Simulation summary

* tetragonal AlBAs<sub>2</sub> (space group P-4m2): DFT (LDA) (remark: doubtful: it includes the strain energy of another functional's geometry) mixing enthalpy with respect to F-43m AlAs and F-43m BAs 222.8 meV/atom